Simulation summary

At the DFT (r2SCAN) level, Al2Ga5Zn [P-1] shows a R at λ = 450 nm of 93 %, a R at λ = 550 nm of 93 %, a R at λ = 633 nm of 93 % and a R at λ = 650 nm of 93 %.
According to DFT (r2SCAN), Zn2Au3Pd [C2/m] has a R at λ = 450 nm of 57 %, a R at λ = 550 nm of 66 %, a R at λ = 633 nm of 74 % and a R at λ = 650 nm of 75 %.